Cu₂SnSeTe₂ (Cmc2₁); BEEF-vdW (remark: doubtful: it includes the strain energy of another functional's geometry); enthalpy of formation -0.15 eV atom⁻¹